First-principles data

crystal, symmetry, case, method, remark, result
scheelite NbLuO₄, "I4₁/a, #88", +1.6% biaxial strain in the (001) plane, PBEsol, -, "elastic strain energy 6.131 meV per atom; average in-plane normal stress (+ tensile, − compressive) 5.374 GPa"
Hg₂Mg₂STe₃, "P3m1, #156", -, LAK, -, theoretical bandgap energy 0.0 eV
AgCoTi₆, "I4/mmm, #139", -, HSE06, -, C33 154.2 GPa; C44 91.54 GPa; Poisson's ratio (Voigt–Reuss–Hill average) 0.318; longitudinal sound velocity vl (polycrystalline) 6.010 km s⁻¹; polycrystalline transverse sound velocity 3.107 km s⁻¹; Debye temperature (elastic) 411.2 K
Al₂InScN₄, "Cmmm, #65", -, SCAN+rVV10, doubtful, me* 0.33 m₀
TbMn4Au, F-43m, -, PET-OMat-S (machine-learned potential), not the ground state, cell volume per atom 15 Å³ per atom
HgCu₂Au, "I4̄m2, #119", -, r2SCAN, -, density of states N(E) averaged over approximately EF ± 0.2 eV 0.277 states/eV per atom; Fermi velocity averaged over the Fermi surface 12.41 10⁵ m/s
CoLiN, "Pmn2₁, #31", -, HSE06, -, theoretical bandgap energy 0.0 eV
ScRuZn5, P4/mmm, -, vdW-DF2, -, density of states N(E) averaged over approximately EF ± 0.2 eV 0.679 states/eV per atom